Formula; Space group; System; Method; Remark; Result
Cu_i in amorphous Si4O5N2; -; defect charge +1, energetically preferred site of each cell, arithmetic mean over cells; DFT (r2SCAN); "this method missed its lab check; a learned potential made the glass"; shortest Cu–X distance (X = any atom) 1.88 Å
one additional Cu atom in a densified amorphous SiO2 network; -; defect charge -1, energetically preferred site of each cell, arithmetic mean over cells; DFT (r2SCAN); "this method missed its lab check; the glass is a bond-switching model"; shortest Cu–X distance (X = any atom) 1.86 Å
cubic GaAs; F-43m; interstitial copper at the 90° Shockley partial with an gallium core, Burgers vector 1/6⟨112⟩, line along ⟨110⟩, glide plane (111), core structure: glide set, with the double-period reconstruction, one defect per 16.0 Å of line; DFT (r2SCAN); -; "d_NN(Cu) at the dislocation core, q = +1 2.36 Å; q_Löwdin(Cu) at the dislocation core, defect charge q = +1 0.81 e; lowest-energy site to core center distance (q = +1) 1.2 Å; excess Voronoi cell volume in the defect-free core at its preferred segregation site (charge state +1) 0.2 %"
an extra Cu atom in borophosphosilicate glass with three B and two P to 14 Si; -; charge +2, mean over cells' lowest sites; DFT (r2SCAN); "this method missed its lab check; the glass is a bond-switching model"; shortest Cu–X distance (X = any atom) 1.83 Å
cubic Mo; Im-3m; copper on the molybdenum site at a pure edge dislocation with Burgers vector along ⟨100⟩, slip vector ⟨100⟩ on (011), line sense along ⟨011⟩, one defect per 8.9 Å of dislocation length; DFT-PBEsol; -; "bulk value of the shortest Cu bond length 2.73 Å; Lowdin charge of Cu, bulk 0.59 e"
Cu_i in amorphous TiSi2O6; -; defect charge +1, energetically preferred site of each cell, arithmetic mean over cells; DFT (r2SCAN); "this method missed its lab check; a learned potential made the glass"; shortest Cu–X distance (X = any atom) 1.84 Å
cubic Ni; Fm-3m; Ni-site Cu impurity at the edge dislocation (b = 1/2⟨110⟩), b = 1/2⟨110⟩, line direction ⟨112⟩, slip plane (111), defect spacing of 8.7 Å along the line; RPBE; -; "distance between Cu and its closest neighboring atom at the core 2.45 Å; Löwdin Q(Cu), core site 0.37 e; distance of the lowest-energy site from the dislocation core centre 3.0 Å; ΔV/V (Voronoi) of its most favorable site in the clean core 6.4 %"
copper interstitial in methylated silica glass (SiCOH) with two methyls per three silicon atoms; -; defect charge -1, energetically preferred site of each cell, arithmetic mean over cells; DFT (r2SCAN); "this method missed its lab check; the glass is a bond-switching model"; shortest Cu–X distance (X = any atom) 1.51 Å